Simulation summary

HSE06 gives the (100) surface of Cd4SnSe5 (I4/mmm) (8.0 Å film) (remark: doubtful: it includes the strain energy of another functional's geometry) a γ_surf of 0.19 J m-2. PET-OMat-S (machine-learned potential) predicts that RbCaVCl6 (P312) has a volume per atom of 32.1 Å³ per atom. r2SCAN gives the CaCoTeO5(010) surface (C2/c) (9.2 Å thin film) an EA of 4.37 eV. r2SCAN gives the (10-10) surface of Ca3ZnAl3Ge2 (P-62m) (12.1 Å film) a work function φ of 2.78 eV. PBEsol+DMFT predicts that NbFe2 (Fd-3m) has a largest screened d-shell local moment in the paramagnetic phase of 0.854 Bohr magnetons and a largest instantaneous d-electron local moment of 2.020 Bohr magnetons. r²SCAN+D3(BJ) gives SrCaAg (C2/m) a volume per atom of 34.4 Å³ per atom. DSH predicts that chalcopyrite silver indium telluride has a calculated largest spacing between adjacent energy levels near the Fermi level of 1.238 eV and a calculated highest occupied to lowest unoccupied eigenvalue gap of 1.238 eV. Experiment gives it a band gap of 1.0 eV (approximate). PBEsol gives the Mg3Y4Bi(11-20) surface (R-3m) (13.3 Å thin film) a DOS near EF (about ±0.2 eV) of 1.049 states/eV per atom.